Simulation summary

Crystal; Space group; Theory; Formation energy per atom [eV atom⁻¹]
NaClF; I4/mmm; WC; -2.02
FeAlGe; P4₂/mmc; SevenNet-0 (machine-learned potential); -0.27